Relaxed structures from a DFT study of randomly placed Ru atoms on Ni sites in NiAl (Pm-3m); 11.8 per 100 lattice sites, or 24% of the Ni sites

They can include metastable forms, forms that only their symmetry keeps from distorting, and reference structures, such as a clean host or a free molecule. Many lattices were held, and may come from another functional. Learned potentials proposed many of the starting structures, and made any amorphous part.

A periodic cell (106 Al, 81 Ni and 25 Ru atoms), relaxed in PBEsol with the lattice free:
212
Lattice="0.0023 -11.5816 5.7934 2.8953 -5.7909 -11.5858 14.4567 2.8911 2.8938" pbc="T T T"
Al 4.366 -7.202 -10.149
Al 10.14 -4.362 -10.124
Ru 2.911 -8.666 -8.715
Ni 5.777 -8.674 -8.718
Ni 2.874 -5.786 -8.698
Ni 5.82 -5.784 -8.704
Ni 8.705 -5.801 -8.719
Ni 11.55 -5.787 -8.688
Al 4.358 -13.062 -7.27
Al 4.38 -10.165 -7.289
Al 7.234 -10.147 -7.277
Al 4.37 -7.221 -7.257
Al 7.277 -7.246 -7.285
Al 10.116 -7.248 -7.272
Al 12.987 -7.218 -7.254
Al 10.136 -4.373 -7.261
Al 12.976 -4.386 -7.254
Al 7.262 -4.345 -7.267
Al 15.899 -4.336 -7.283
Al 4.365 -4.362 -7.237
Ni 2.916 -14.462 -5.753
Ni 5.791 -14.46 -5.771
Ru 2.926 -11.588 -5.784
Ni 5.785 -11.581 -5.8
Ni 8.666 -11.618 -5.811
Ru 11.527 -11.592 -5.817
Ni 2.904 -8.721 -5.802
Ru 5.81 -8.738 -5.8
Ni 8.688 -8.671 -5.827
Ni 11.536 -8.694 -5.799
Ru 14.457 -8.66 -5.777
Ru 2.89 -5.804 -5.798
Ru 5.853 -5.807 -5.785
Ni 8.704 -5.792 -5.799
Ni 11.52 -5.844 -5.815
Ni 14.456 -5.794 -5.802
Ni 2.894 -2.872 -5.792
Ru 5.788 -2.853 -5.771
Ru 8.745 -2.892 -5.789
Ni 11.559 -2.908 -5.774
Ru 14.399 -2.913 -5.826
Al 15.937 -10.162 -4.36
Al 10.118 -10.093 -4.355
Al 12.961 -7.256 -4.351
Al 15.922 -7.247 -4.353
Al 4.354 -15.926 -4.337
Al 7.225 -15.937 -4.318
Al 10.141 -13.058 -4.32
Al 13.003 -13.067 -4.342
Al 4.383 -13.018 -4.316
Al 7.204 -13.027 -4.33
Al 4.362 -10.138 -4.29
Al 7.253 -10.135 -4.347
Al 12.993 -10.126 -4.342
Al 4.353 -7.267 -4.319
Al 7.279 -7.256 -4.311
Al 10.108 -7.258 -4.342
Al 4.358 -4.352 -4.314
Al 7.264 -4.354 -4.295
Al 10.137 -4.395 -4.323
Al 12.955 -4.381 -4.346
Al 1.417 -4.323 -4.335
Al 15.882 -4.35 -4.34
Al 10.152 -1.411 -4.328
Al 12.969 -1.413 -4.334
Al 15.87 -1.437 -4.327
Ru 2.899 -14.475 -2.861
Ni 5.767 -14.473 -2.877
Ni 8.686 -14.464 -2.897
Ni 11.581 -14.512 -2.894
Ni 14.445 -14.481 -2.876
Ni 2.918 -11.575 -2.89
Ru 8.696 -11.561 -2.894
Ni 11.56 -11.572 -2.906
Ru 14.44 -11.58 -2.862
Ni 2.897 -8.704 -2.856
Ni 5.805 -8.706 -2.892
Ni 8.692 -8.7 -2.862
Ni 11.553 -8.678 -2.874
Ni 14.462 -8.691 -2.886
Ni 8.702 -5.85 -2.86
Ru 14.441 -5.851 -2.873
Ni 5.798 -5.815 -2.857
Ni 11.558 -5.846 -2.905
Ru 2.858 -2.853 -2.888
Ni 5.783 -2.855 -2.876
Ni 8.722 -2.899 -2.914
Ni 11.541 -2.907 -2.891
Ru 14.392 -2.876 -2.869
Ni 5.834 -11.564 -2.847
Ru 2.878 -5.83 -2.839
Al 15.915 -13.045 -1.455
Al 1.437 -10.154 -1.454
Al 7.264 -4.373 -1.474
Al 10.104 -4.391 -1.465
Al 7.287 -1.421 -1.467
Al 10.105 -1.416 -1.48
Al 13.005 -1.4 -1.453
Al 4.347 -12.974 -1.431
Al 7.238 -13.012 -1.437
Al 10.182 -13.022 -1.442
Al 12.961 -13.021 -1.441
Al 4.348 -10.133 -1.439
Al 7.238 -10.113 -1.415
Al 10.155 -10.113 -1.417
Al 12.989 -10.114 -1.421
Al 15.891 -10.116 -1.414
Al 1.415 -7.282 -1.432
Al 4.36 -7.271 -1.417
Al 7.241 -7.262 -1.434
Al 10.12 -7.255 -1.43
Al 12.982 -7.273 -1.417
Al 15.912 -7.263 -1.4
Al 4.342 -4.362 -1.431
Al 12.983 -4.394 -1.434
Al 15.896 -4.379 -1.426
Al 1.42 -4.336 -1.414
Al 1.448 -1.398 -1.412
Al 4.314 -1.396 -1.421
Ni 2.858 -11.554 -0.035
Ni 5.779 -11.56 0.022
Ni 8.721 -11.568 -0.013
Ni 14.449 -11.577 -0.001
Ni 11.59 -11.548 0.037
Ni 2.88 -8.713 -0.004
Ni 5.783 -8.706 -0.025
Ni 8.694 -8.696 0.014
Ni 11.561 -8.661 0.003
Ni 14.418 -8.697 0.019
Ni 2.844 -5.831 -0.007
Ni 5.814 -5.788 -0.007
Ni 8.688 -5.829 0.013
Ni 11.546 -5.811 0.024
Ni 14.448 -5.845 0.007
Ni 2.915 -2.875 0.011
Ru 5.814 -2.878 -0.024
Ni 8.672 -2.9 -0.049
Ru 11.55 -2.919 -0.038
Ni 14.445 -2.912 0.009
Ni 5.811 0.005 -0.01
Ni 8.71 0.049 0.006
Ru 11.587 0.066 -0.005
Ni 14.459 0.059 0.041
Ni 2.864 0.033 0.055
Al 1.428 -12.993 1.427
Al 4.31 -12.984 1.435
Al 1.431 -10.147 1.424
Al 4.309 -10.112 1.422
Al 7.251 -10.105 1.421
Al 10.137 -10.12 1.437
Al 1.423 -7.269 1.426
Al 4.315 -7.287 1.405
Al 7.239 -7.28 1.417
Al 10.121 -7.243 1.446
Al 1.462 -4.363 1.416
Al 4.313 -4.354 1.418
Al 7.266 -4.352 1.429
Al 10.09 -4.371 1.44
Al 13.018 -4.385 1.441
Al 7.264 -1.426 1.442
Al 10.091 -1.43 1.432
Al 13.042 -1.429 1.449
Al 7.272 -13.001 1.457
Al 13.005 -10.119 1.454
Al 15.877 -10.111 1.46
Al 13.006 -7.25 1.451
Al 4.343 -1.427 1.452
Al 10.102 1.473 1.46
Al 13.038 1.489 1.476
Ni 2.894 -5.838 2.811
Ni 14.477 -5.819 2.84
Ni 5.801 -2.92 2.845
Ni 2.89 -11.566 2.895
Ni 14.451 -11.562 2.877
Ru 5.791 -11.538 2.891
Ni 8.673 -11.543 2.869
Ni 11.535 -11.531 2.896
Ni 2.82 -8.728 2.862
Ni 5.769 -8.691 2.9
Ni 8.723 -8.696 2.86
Ni 11.571 -8.668 2.862
Ni 14.447 -8.704 2.893
Ni 0.037 -5.783 2.897
Ru 5.764 -5.826 2.874
Ni 8.646 -5.812 2.874
Ni 11.562 -5.814 2.888
Ni 8.683 -2.874 2.878
Ru 11.563 -2.894 2.884
Ni 14.447 -2.92 2.876
Ni 11.547 0.02 2.875
Ni 14.492 0.018 2.918
Al 4.282 -10.128 4.349
Al 7.272 -10.118 4.332
Al 10.116 -10.094 4.323
Al 13.032 -10.089 4.325
Al 4.281 -7.265 4.324
Al 7.236 -7.284 4.303
Al 10.119 -7.27 4.312
Al 13.041 -7.268 4.314
Al 10.105 -4.356 4.317
Al 13.045 -4.367 4.326
Al 7.219 -4.314 4.313
Al 13.023 -1.438 4.311
Al 1.45 -10.122 4.36
Ni 0.025 -11.557 5.788
Ru 5.771 -8.712 5.808
Ni 8.648 -8.68 5.788
Ni 11.566 -8.694 5.808
Ni 14.504 -8.671 5.8
Ru 11.599 -5.852 5.764
Ni 14.467 -5.818 5.772
Al 13.045 -7.261 7.251

A periodic cell (106 Al, 81 Ni and 25 Ru atoms), relaxed in PBEsol with the lattice free:
212
Lattice="-2.8962 5.7899 -11.5844 2.8959 -11.5858 -5.7951 -14.4557 -2.889 -0.0033" pbc="T T T"
Al -13.001 -7.262 -15.979
Al -4.33 -7.239 -15.962
Al -1.493 -4.373 -15.954
Al -10.082 -7.26 -15.948
Al -7.254 -7.257 -15.937
Al -7.227 -4.319 -15.943
Al -4.328 -4.327 -15.919
Ru -11.557 -8.744 -14.492
Ni -8.666 -8.74 -14.498
Ru -14.507 -5.822 -14.547
Ru -11.515 -5.807 -14.487
Ni -8.654 -5.77 -14.487
Ni -2.898 -5.819 -14.47
Ni -0.011 -5.814 -14.507
Ni -14.479 -2.9 -14.486
Ru -8.619 -2.857 -14.458
Ni -2.929 -2.934 -14.46
Ru -11.57 -2.842 -14.458
Ru -5.797 -5.796 -14.449
Ni -5.756 -2.89 -14.432
Al -15.939 -1.416 -13.063
Al -13.023 -10.159 -13.024
Al -10.102 -10.168 -13.027
Al -13.009 -7.279 -13.041
Al -10.076 -7.266 -13.022
Al -7.263 -7.267 -13.018
Al -4.347 -7.257 -12.998
Al -1.429 -7.236 -13.022
Al -13.007 -4.358 -13.039
Al -7.223 -4.351 -12.967
Al -4.329 -4.364 -12.984
Al -1.48 -4.396 -13.03
Al -10.099 -4.344 -12.993
Al -4.33 -1.457 -13.007
Al -1.486 -1.477 -13.036
Al -13.025 -1.387 -13.047
Al -10.102 -1.403 -12.99
Al -7.187 -1.421 -12.979
Al -7.21 1.421 -12.986
Al -4.317 1.429 -13.012
Ni -11.542 -8.708 -11.587
Ni -8.673 -8.717 -11.584
Ni -5.82 -8.701 -11.575
Ni -2.885 -8.685 -11.603
Ni 0.017 -8.641 -11.582
Ru -14.457 -5.836 -11.607
Ni -11.533 -5.83 -11.582
Ni -5.795 -5.837 -11.589
Ni -0.002 -5.817 -11.581
Ni -11.582 -2.856 -11.583
Ni -8.655 -2.891 -11.592
Ni -5.75 -2.884 -11.555
Ni -2.923 -2.926 -11.562
Ru -14.486 -2.847 -11.618
Ni -14.477 -0.001 -11.644
Ni -11.555 0.045 -11.603
Ni -5.747 -0.016 -11.57
Ni -2.892 0.015 -11.598
Ni -14.453 2.848 -11.603
Ni -11.577 2.866 -11.561
Ni -8.694 2.909 -11.595
Ni -5.754 2.884 -11.581
Ni -2.893 2.915 -11.615
Ni -8.697 -5.816 -11.531
Ni -2.892 -5.841 -11.546
Ni -8.668 0.027 -11.535
Al -13.001 -10.128 -10.157
Al -10.096 -4.352 -10.169
Al -7.22 -4.356 -10.153
Al -13.005 -4.349 -10.176
Al -13.031 -1.388 -10.164
Al -10.092 -1.414 -10.176
Al -1.462 -1.443 -10.15
Al -15.931 1.43 -10.171
Al -13.019 1.413 -10.164
Al -7.233 1.442 -10.16
Al -4.307 1.437 -10.155
Al -4.332 4.363 -10.164
Al -10.09 -10.129 -10.144
Al -7.259 -10.121 -10.131
Al -4.337 -10.097 -10.135
Al -12.984 -7.276 -10.148
Al -10.111 -7.266 -10.136
Al -7.244 -7.262 -10.142
Al -4.347 -7.265 -10.145
Al -1.436 -7.25 -10.144
Al -4.374 -4.389 -10.146
Al -1.463 -4.388 -10.142
Al -7.214 -1.429 -10.145
Al -4.347 -1.421 -10.143
Al -10.117 1.456 -10.142
Al -1.472 1.483 -10.138
Ni -5.802 -5.853 -8.76
Ru -11.555 -2.871 -8.751
Ni -8.646 -2.895 -8.768
Ru -11.539 -11.584 -8.667
Ru -5.82 -11.575 -8.656
Ni -11.545 -8.707 -8.703
Ni -8.661 -8.678 -8.681
Ni -5.801 -8.692 -8.667
Ni -2.867 -8.663 -8.739
Ni 0.025 -8.683 -8.704
Ru -14.439 -5.794 -8.686
Ni -11.555 -5.794 -8.733
Ni -8.674 -5.813 -8.701
Ni -2.903 -5.799 -8.697
Ni 0.002 -5.806 -8.714
Ni -5.796 -2.875 -8.702
Ru -2.945 -2.896 -8.689
Ni -14.459 -2.84 -8.721
Ni -14.495 0.008 -8.669
Ni -11.565 -0.001 -8.74
Ni -8.679 0.03 -8.705
Ni -5.779 0.033 -8.687
Ni -2.865 0 -8.697
Ni -8.687 2.91 -8.722
Ru -5.783 2.903 -8.715
Ni -2.915 2.896 -8.699
Ni -8.674 -11.564 -8.622
Al -4.335 -10.082 -7.261
Al -1.431 -10.107 -7.295
Al -13.01 -7.253 -7.252
Al -4.356 -7.26 -7.288
Al -1.43 -7.256 -7.29
Al -10.117 -7.238 -7.267
Al -7.207 -7.248 -7.265
Al -4.388 -4.36 -7.266
Al -1.439 -4.375 -7.257
Al -10.099 -4.331 -7.278
Al -7.204 -4.325 -7.301
Al -7.225 -1.451 -7.289
Al -13.039 -1.408 -7.257
Al -10.109 -1.431 -7.294
Al -10.142 1.463 -7.274
Al -7.249 1.472 -7.254
Al -10.087 -13.045 -7.203
Al -10.077 -10.129 -7.219
Al -7.233 -10.096 -7.207
Al 1.418 -10.134 -7.235
Al 1.402 -7.249 -7.247
Al -13.024 -4.316 -7.243
Al -4.337 -1.437 -7.244
Al -1.456 -1.413 -7.238
Al -4.293 1.466 -7.244
Al -1.454 1.469 -7.239
Ni -11.578 -11.592 -5.807
Ni -8.604 -11.575 -5.785
Ni -5.766 -11.587 -5.819
Ni 2.85 -11.564 -5.804
Ru -2.881 -11.549 -5.826
Ni -0.006 -11.545 -5.824
Ru -11.591 -8.731 -5.787
Ni -8.675 -8.657 -5.793
Ni -5.782 -8.667 -5.777
Ni -2.874 -8.679 -5.831
Ni -0.044 -8.686 -5.808
Ru -11.552 -5.782 -5.779
Ru -8.601 -5.762 -5.809
Ni -5.767 -5.78 -5.827
Ru -2.9 -5.837 -5.808
Ni -0.024 -5.821 -5.776
Ni -14.497 -2.867 -5.797
Ni -8.671 -2.889 -5.823
Ni -5.788 -2.879 -5.799
Ni -2.891 -2.927 -5.789
Ru -11.578 -2.834 -5.777
Ni -14.439 -0.008 -5.761
Ni -11.561 0.018 -5.816
Ru -8.697 0.001 -5.829
Ru -5.743 0.012 -5.789
Ni -2.884 0.033 -5.791
Ru -0.04 -2.891 -5.742
Al -10.092 -10.149 -4.358
Al -7.197 -10.118 -4.36
Al -4.343 -4.365 -4.353
Al -7.247 -1.459 -4.35
Al -1.459 1.456 -4.35
Al -1.437 -7.269 -4.316
Al 1.387 -7.265 -4.342
Al -13.028 -7.239 -4.306
Al -10.131 -7.213 -4.326
Al -7.19 -7.204 -4.34
Al -4.318 -7.235 -4.336
Al -1.427 -4.385 -4.31
Al -13.03 -4.304 -4.309
Al -10.11 -4.321 -4.319
Al -7.213 -4.337 -4.349
Al -13.005 -1.431 -4.323
Al -10.131 -1.447 -4.317
Al -4.317 -1.438 -4.35
Al -1.452 -1.393 -4.332
Al -4.31 1.483 -4.337
Ni -11.613 -5.762 -2.884
Ni -8.67 -5.754 -2.885
Ni -2.859 -5.804 -2.892
Ni 0.012 -5.819 -2.866
Ni -14.461 -2.85 -2.859
Ni -11.545 -2.897 -2.878
Ni -8.659 -2.915 -2.857
Ru -5.798 -2.925 -2.894
Ru -2.867 -2.897 -2.881
Ni -0.024 -2.852 -2.876
Ni -5.799 0.002 -2.901
Ni -2.892 0.001 -2.896
Ni -5.754 -5.782 -2.848
Al -7.228 -4.356 -1.415
Al -13.026 -4.315 -1.446
Al -10.128 -4.342 -1.448
Al -10.129 -1.481 -1.411
Al -7.249 -1.464 -1.429
Al -4.32 -1.437 -1.442
Al -1.439 -1.415 -1.431

A periodic cell (106 Al, 81 Ni and 25 Ru atoms), relaxed in PBEsol with the lattice free:
212
Lattice="0.0026 -5.766 11.5946 -8.7039 8.6456 5.7937 -11.6095 -8.6476 -2.9005" pbc="T T T"
Al -13.036 -7.211 -1.439
Al -10.113 -7.219 -1.445
Ni -11.569 -8.671 -0.005
Ni -14.524 -5.73 -0.026
Ru -11.601 -5.746 -0.003
Ni -8.682 -5.725 0.021
Ni -8.715 -2.87 -0.017
Ni -5.817 -2.903 0.016
Al -13.059 -7.204 1.436
Al -10.129 -7.204 1.446
Al -15.946 -4.289 1.428
Al -13.085 -4.288 1.45
Al -7.24 -4.294 1.449
Al -13.06 -1.463 1.423
Al -10.15 -4.278 1.465
Al -4.374 -4.312 1.479
Al -10.182 -1.471 1.472
Al -7.267 -1.474 1.478
Al -4.341 -1.49 1.48
Al -1.417 -1.471 1.485
Al -4.34 1.444 1.486
Ru -11.557 -8.699 2.911
Ni -8.677 -8.635 2.897
Ni -14.531 -5.736 2.905
Ru -11.644 -5.719 2.946
Ru -8.658 -5.745 2.922
Ni -5.815 -5.735 2.948
Ni -17.406 -2.887 2.895
Ni -14.527 -2.869 2.882
Ni -8.686 -2.871 2.925
Ni -5.78 -2.897 2.903
Ni -2.904 -2.907 2.93
Ni -11.634 -2.844 2.931
Ni -17.4 -0.052 2.918
Ni -20.273 -0.025 2.899
Ru -14.541 -0.016 2.888
Ni -11.655 -0.032 2.914
Ni -8.743 -0.019 2.89
Ni -5.785 -0.036 2.899
Ni -2.88 -0.032 2.913
Ru -8.68 2.896 2.884
Ni -5.796 2.914 2.907
Al -7.272 -1.478 4.326
Al -4.343 -1.488 4.339
Al -1.427 -1.485 4.345
Al -10.153 -1.431 4.336
Al -10.165 1.411 4.338
Al -7.257 1.427 4.323
Al -4.337 1.448 4.316
Al -13.092 4.35 4.333
Al -10.158 4.358 4.337
Al -7.248 4.373 4.342
Al -13.041 -10.121 4.375
Al -10.112 -10.099 4.371
Al -13.069 -7.206 4.38
Al -10.142 -7.208 4.379
Al -7.221 -7.217 4.371
Al -15.951 -4.296 4.373
Al -13.119 -4.312 4.372
Al -10.141 -4.305 4.369
Al -7.232 -4.306 4.386
Al -4.346 -4.328 4.365
Al -15.974 -1.47 4.368
Al -18.834 -1.45 4.359
Al -13.095 -1.432 4.369
Al -13.095 1.438 4.365
Al -15.985 1.474 4.361
Ni -8.685 -0.026 5.742
Ni -11.551 -11.545 5.808
Ni -14.508 -8.654 5.771
Ni -11.58 -8.645 5.801
Ni -8.688 -8.638 5.817
Ni -14.557 -5.774 5.832
Ni -8.704 -5.784 5.799
Ni -5.769 -5.754 5.824
Ni -11.621 -5.746 5.805
Ni -17.374 -2.859 5.822
Ni -14.51 -2.889 5.833
Ru -11.628 -2.862 5.811
Ni -8.741 -2.9 5.826
Ni -5.82 -2.881 5.77
Ni -2.896 -2.897 5.827
Ni -17.394 -0.01 5.786
Ni -14.568 0.013 5.768
Ni -11.599 0.005 5.82
Ru -5.834 -0.031 5.767
Ru -2.89 -0.018 5.784
Ni -14.522 2.93 5.784
Ru -11.619 2.895 5.808
Ni -8.7 2.906 5.783
Ru -5.791 2.93 5.792
Ni -11.595 5.748 5.811
Ni -8.687 5.797 5.8
Al -13.041 -10.069 7.202
Al -10.108 -10.069 7.217
Al -15.998 -7.243 7.21
Al -13.055 -7.236 7.209
Al -10.147 -7.203 7.233
Al -7.256 -7.214 7.223
Al -4.334 -7.22 7.211
Al -15.986 -4.313 7.235
Al -7.252 -4.331 7.212
Al -4.332 -4.309 7.228
Al -18.822 -1.459 7.227
Al -7.265 -1.455 7.23
Al -15.951 -1.434 7.249
Al -10.137 -1.419 7.236
Al -15.942 1.445 7.231
Al -10.134 1.424 7.215
Al -7.26 1.413 7.233
Al -13.117 1.452 7.24
Al -10.153 4.362 7.246
Al -7.238 4.379 7.25
Al -10.166 -4.365 7.256
Al -13.072 -4.333 7.261
Al -1.455 -4.304 7.265
Al -4.364 -1.47 7.251
Al -13.113 -1.432 7.254
Al -4.358 1.432 7.266
Ni -11.576 -8.64 8.636
Ni -11.644 -5.816 8.646
Ru -11.544 -11.514 8.658
Ni -8.687 -11.506 8.707
Ni -14.522 -8.644 8.655
Ni -8.692 -8.621 8.677
Ni -5.821 -8.642 8.696
Ni -17.404 -5.782 8.663
Ru -14.539 -5.806 8.692
Ni -8.699 -5.76 8.675
Ru -5.776 -5.776 8.663
Ni -2.897 -5.796 8.708
Ni -20.277 -2.887 8.721
Ni -17.4 -2.854 8.683
Ni -14.53 -2.919 8.705
Ni -11.587 -2.872 8.701
Ru -8.7 -2.878 8.719
Ni -5.817 -2.894 8.682
Ni -2.932 -2.868 8.686
Ni -14.512 -0.002 8.667
Ru -11.625 0.014 8.705
Ni -8.721 -0.01 8.71
Ni -5.823 -0.042 8.686
Ni -11.629 2.886 8.674
Ru -8.693 2.882 8.651
Ni -5.805 2.886 8.674
Ni -8.701 5.771 8.675
Al -10.123 -10.051 10.139
Al -7.26 -10.071 10.141
Al -13.045 -10.038 10.127
Al -4.34 -7.254 10.149
Al -15.988 -7.234 10.144
Al -13.046 -7.242 10.138
Al -10.172 -7.233 10.1
Al -7.26 -7.234 10.139
Al -13.035 -4.354 10.128
Al -18.819 -4.313 10.145
Al -16.006 -4.345 10.134
Al -10.204 -4.345 10.136
Al -4.342 -4.324 10.145
Al -1.451 -4.31 10.131
Al -15.967 -1.416 10.114
Al -13.078 -1.441 10.127
Al -4.374 -1.431 10.113
Al -7.232 1.413 10.128
Al -10.161 4.345 10.146
Al -7.218 4.353 10.129
Al -7.232 -4.319 10.169
Al -10.172 -1.437 10.184
Al -7.237 -1.438 10.163
Al -13.081 1.471 10.164
Al -10.165 1.453 10.162
Ni -14.516 -8.628 11.597
Ni -11.615 -8.642 11.602
Ni -17.439 -5.789 11.593
Ni -14.519 -5.779 11.584
Ni -11.58 -5.84 11.568
Ru -8.753 -5.786 11.595
Ru -5.803 -5.788 11.642
Ru -2.849 -5.819 11.633
Ni -17.373 -2.874 11.557
Ru -14.532 -2.886 11.572
Ni -11.662 -2.888 11.578
Ni -8.707 -2.87 11.593
Ni -5.768 -2.867 11.623
Ru -2.914 -2.834 11.582
Ni -14.524 -0.02 11.583
Ni -11.623 0.016 11.566
Ni -8.699 -0.007 11.601
Ni -5.815 -0.033 11.571
Ni -11.58 2.921 11.59
Ru -8.674 2.893 11.586
Al -15.984 -7.227 13.017
Al -13.058 -4.369 13.002
Al -18.802 -4.334 13.042
Al -16.009 -4.334 13.034
Al -10.194 -4.343 13.025
Al -15.975 -1.422 13.05
Al -13.082 -1.406 13.018
Al -10.168 -1.423 13.004
Al -7.228 -1.421 13.025
Al -10.171 1.42 13.027
Al -7.224 1.411 13.03
Al -7.237 -4.327 13.054
Al -4.358 -1.403 13.05
Ru -11.648 -2.889 14.449
Ni -11.62 -0.017 14.433
Ni -14.542 -2.878 14.462
Ni -8.689 -0.005 14.492
Ni -5.784 0.015 14.476
Ru -8.702 2.851 14.518
Al -10.155 1.386 15.936
Al -7.219 1.416 15.958
